{"compound": "AlScGa2O6", "space_group": "No. 146", "method": "DFT-LDA", "electron effective mass m* [m_0]": 0.37}